DFT results

formula & space group & case & method & remark & surface energy per unit area [J/m²] \\
\hline
CaMgSi2P4 & I-4 & (100) surface, 15.8 Å film & optB88-vdW & doubtful: it includes the strain energy of another functional's geometry & 0.98 \\
Rb$_{2}$LiRhH$_{6}$ & P$\bar{3}$m1 & (11$\bar{2}$0) surface, 8.9 Å thick & TM & doubtful: it includes the strain energy of another functional's geometry & 0.39 \\
NiAg$_{2}$Cu$_{4}$ & I4mm & (100) surface, 4.1 Å thick & EAM (force field) & doubtful: the cells may differ in a second way, such as a distortion that only some of them made, so their differences needn't come from the stated change & 1.52 \\
BaIn$_{2}$Ir$_{4}$Sn$_{4}$ & I$\bar{4}$2m & (001) surface, 9.6 Å thick & DFT-PBEsol & - & 1.37 \\
chromium diphosphide & C2/m & (100) surface, 7.1 Å thick & PET-OMat-S (machine-learned potential) & - & 1.31 \\
Co$_{2}$PtTe$_{6}$ & P$\bar{3}$1m & (11$\bar{2}$0) surface, 13.4 Å thick & PET-OMat-S (machine-learned potential) & - & 0.58 \\
CdHg2SeTe2 & Cmc21 & (010) surface, 3.9 Å film & DFT-PBEsol & - & 0.18 \\
Mg$_{2}$HgZnTe$_{4}$ & P3m1 & (11$\bar{2}$0) surface, 6.7 Å thick & PET-MAD-S 1.6 (machine-learned potential) & - & 0.30 \\